DFT results

## VCo3N (Pm-3m)
GGA-PBE results
formation energy: 0.0 eV per atom

## NaCl-type SY
WC results
density of states within about 0.2 eV of the Fermi level: 0.440 states/eV per atom
mean Fermi velocity: 8.968 10⁵ m/s

## As3Nb2 (C2/m, monoclinic), at the lattice parameters of W2As3
GGA-PBEsol results
remark: doubtful: the average over energy may be far from the value at the Fermi level itself, and can even change the other way
density of states within about 0.2 eV of the Fermi level: 0.435 states/eV per atom

## C2CrMo (R-3m, rhombohedral), (0001)-plane biaxial strain: -2%
DFT-LDA results
calculated band gap: 0.0 eV

## Sc4AlN5 (C2/m)
optB88-vdW results
remark: doubtful: the gap is so narrow that the bands may be inverted
hole mass (harmonic mean over directions): 0.392 m_e

## Al3Ga4N7 (R3m, rhombohedral)
GGA-PBEsol results
electron effective mass: 0.22 electron masses

## MgS (Fm-3m, cubic), at the lattice parameters of MgSe
HSE results
calculated band gap: 3.4 eV

## SrLi9Co2 (P6/mmm)
GGA-PBEsol results
spin polarisation near the Fermi level: -40.87 %
largest spin moment on one atom: 1.312 μB